Experiment gives bulk Sb2Te3 (rhombohedral, R-3m) a band gap of 0.3 eV. At the optB88-vdW level, a sheet of Sb2Te3 in P-3m1 (2 layers) shows a calculated energy band gap of 0.52 eV.